First-principles data

According to r²SCAN + Boltzmann transport with electron-phonon scattering, L12 LaPd₃ (space group Pm3̄m) (remark: this method missed its lab check) has an intrinsic (phonon-limited) resistivity ρ at 295 K of 7.71 μΩ·cm and an electron mean free path λ at 295 K, from the ρλ product and the phonon-limited resistivity of 24.5 nm.
At the PBEsol + Boltzmann transport with electron-phonon scattering level, CrB-type CaSi (space group Cmcm) (axes c < a < b) (remark: the same calculation in r2SCAN missed its lab check) shows a phonon-limited electrical resistivity along a at 295 K of 36.1 μΩ·cm, an electron-phonon resistivity at 295 K along [010] of 54.1 μΩ·cm, a phonon-limited electrical resistivity along c at 295 K of 20.2 μΩ·cm, a phonon-limited electrical resistivity at 295 K from the direction-averaged conductivity of 31.3 μΩ·cm and an electron mean free path λ at 295 K, from the ρλ product and the phonon-limited resistivity of 7.61 nm.